DFT results

## HgCd5O6 (C2/m)
r²SCAN results
cell volume per atom: 13.2 Å³ per atom

## Zr₃SiO (Cmcm)
r²SCAN results
cell volume per atom: 16.5 Å³ per atom